Calculated properties

We ran MS-B86bl on Rb$_{3}$NiO$_{2}$ (P4$_{2}$/mnm) (spins antiparallel between neighbouring (001) planes) and found that its magnetic moment is 0.00 μB/atom.
When cubic cesium manganese trichloride ((001) in-plane biaxial strain of +3%) is calculated with HLE17, the magnetic moment is 0.00 μB/atom.
We ran DFT (PBEsol) on CsCrTe$_{2}$ (R3m) (+1% (0001) biaxial strain, out-of-plane dimension fixed) and found that its magnetic moment is 0.75 μB/atom.
When RhCo$_{4}$Ni (P3m1) is calculated with DFT (r2SCAN), the magnetic moment is 1.44 μB/atom.
We ran hybrid DFT (HSE06) on Co$_{2}$Ag$_{2}$Cu (I4mm) and found that its magnetic moment is 0.81 μB/atom.
We ran DFT (r2SCAN) on Ni8N (Fm-3m) (spins alternating (001) planes) and found that its magnetic moment is 0.38 μB/atom.
When TiCo$_{4}$Ge$_{3}$ (I4/mmm) is calculated with DFT (r2SCAN), the magnetic moment is 0.48 μB/atom.
We ran hybrid DFT (HSE06) on Ca$_{2}$VO$_{4}$ (Pbam) (ferromagnetic) and found that its magnetic moment is 0.14 μB/atom.
When β-oxygen ((0001) in-plane biaxial strain of -2%) is calculated with TM, the magnetic moment is 1.00 μB/atom.
When VWS3Se (P3m1) is calculated with sX-LDA, the magnetic moment is 0.17 μB/atom.
When Rh$_{3}$Co$_{13}$ (Cmm2) ((010) in-plane biaxial strain of +2%) is calculated with DFT (PBEsol), the magnetic moment is 1.40 μB/atom.
We ran r²SCAN-L on MnOs$_{6}$Al$_{5}$ (Cmmm) (in the unit cell of MnFe$_{6}$Al$_{5}$) and found that its magnetic moment is 0.18 μB/atom.
We ran optB86b-vdW on Co$_{2}$NiSn (P4/mmm) (in the unit cell of Pd$_{2}$NiSn) and found that its magnetic moment is 0.58 μB/atom.
We ran hybrid DFT (HSE06) on GdPd$_{2}$Si$_{2}$ (I4/mmm) (-3% strain applied along the [001] axis) and found that its magnetic moment is 1.41 μB/atom.
We ran GAM on RuPt2AgIr4 (R-3m) (on the lattice of RuPt2AgCu4) and found that its magnetic moment is 0.47 μB/atom.
When orthorhombic Ti2VNbO8 (No. 21) (on the lattice of NbWTi2O8) is calculated with DFT (r2SCAN), the magnetic moment is 0.17 μB/atom.